Na2PdO3 [C2/m] by B1WC -> computed electronic band gap 2.6 eV
KTlSSe [I2_12_12_1] by r2SCAN+D3(BJ)-ATM+SOC (remark: doubtful: it includes the strain energy of another functional's geometry) -> formation energy -0.8 eV atom⁻¹
Ge2BiSbS5 [R3m] by rVV10 -> bulk modulus K 37 GPa
CaNb2Ir2 [I4/mmm] by GGA-PBEsol -> lowest zone-center optical phonon frequency (negative if imaginary) 120.1 1/cm, phonon resistivity ρ_ph perpendicular to c at T = 300 K 18.96 μΩ-cm, 300 K lattice-scattering resistivity along c 21.35 μΩ-cm, λ 0.233, electron MFP at 300 K 9.913 nm
WAu4 [R-3m] by EAM (force field) -> bulk modulus K 166 GPa
B2PSb [R3m], +2% uniaxial strain along [11-20], other dimensions held by SevenNet-l3i5+D3(BJ) (machine-learned potential) -> lowest zone-center optical phonon frequency (negative if imaginary) 77.26 1/cm
YBi3O4Se2 [Amm2], -0.5% biaxial strain in the (001) plane by r2SCAN meta-GGA -> static dielectric constant 82
NaMgAgF6 [P312], on the lattice of NaMgCuF6 by SevenNet-l3i5 (machine-learned potential) (remark: without LO-TO splitting) -> highest phonon wavenumber at q = 0 (without LO–TO splitting) 472 1/cm
Ti5Al [Cmmm] by GGA-PBEsol (remark: doubtful) -> intrinsic resistivity at 300 K 93 μΩ-cm
Li2OsCl6 [R-3] by r2SCAN+D3(BJ) -> formation energy -1.3 eV atom⁻¹
Hf5TiS6 [P-62m], +1% biaxial strain in the (0001) plane by r2SCAN meta-GGA -> unit-cell edge length a 5.911 Å, unit cell dimension c 6.750 Å, density 9.208 g/cm³, mean NN distance 2.579 Å, distance from sulfur to the closest atom in its first coordination shell 2.563 Å, maximum first-shell S–neighbour separation r_max 2.617 Å
La2GaFeO6 [R-3] by r2SCAN meta-GGA (remark: not the ground state) -> lowest zone-center optical phonon frequency (negative if imaginary) 22.41 1/cm